Simulation summary

Crystal & Symmetry & Functional & Volume [A^3/atom] \\
\hline
cubic Al₅Se₈ & F4̄3m, No. 216 & DFT-PBEsol & 21 \\
cubic TiWMoAl & F4̄3m, No. 216 & EAM (force field) & 17 \\
orthorhombic EuMgAl₃ & F222, No. 22 & DFT-HSE06 & 23 \\
NbPd6Zn & P4/mmm & DFT-r2SCAN & 15 \\